Computed values

* tetragonal RuIr₃ in P4/mmm, palladium incorporated on the iridium sublattice (next to 8 Ir and 4 Ru), 1 out of 24: PET-OMat-S (machine-learned potential) substitution energy 0.6 eV
* GaPSe4 in P-42c, Si substituting for Ga, 1 in 4: TM theoretical largest energy gap near the Fermi level 1.404 eV, theoretical HOMO-LUMO gap 0.000 eV
* trigonal V₂Mo₇ in P3̄m1, neutral vacancy on the vanadium sublattice, 36-atom supercell: r2SCAN meta-GGA D(E) averaged from about 0.4 eV below to about 0.4 eV above E_F 0.640 states/eV per atom
* trigonal RbGeO₆I in P312, neutral interstitial germanium, 27-atom supercell, referenced to the pure elements: r2SCAN meta-GGA defect formation enthalpy ΔH_f 0.7 eV
* Ni5Si in Pmmn, (010) surface, 10.9 Å film: DFT (PBEsol) work function 4.6 eV
* orthorhombic TiCo₂Al(100) in Imm2, 4.6 Å thick film: DFT (PBEsol) mean nearest-neighbor separation 2.411 Å, vertical distance between the film's topmost and bottommost nuclei 3.236 Å, minimum nearest-neighbour distance 2.339 Å
* trigonal WSnS₄ in P3̄m1, selenium incorporated on the sulfur sublattice (site 3 of 4), 1 out of 24: rVV10 substitution energy 0.4 eV
* MgY2Al in P4/mmm, neutral Y-on-Al antisite, 32-atom cell: AM05 D(E) averaged from about 0.4 eV below to about 0.4 eV above E_F 0.913 states/eV per atom
* tetragonal LaAuZn₂Ge in I4mm: PBEsol+D3 (remark: doubtful: it includes the strain energy of another functional's geometry) formation energy from the elements -0.6 eV atom⁻¹
* rhombohedral Y₈ZnTe₄Se₃ in R3̄m: GAM D(E) averaged from about 0.4 eV below to about 0.4 eV above E_F 0.467 states/eV per atom
* monoclinic Hf₄ZrS₅Se₅ in Cm, sheet, 2 ML: r2SCAN+D3(BJ) cleaving energy 0.4 J/m2
* monoclinic CdGa₂GeO₆(001) in C2/c, 7.9 Å thick film: DFT (PBEsol) EA 5.6 eV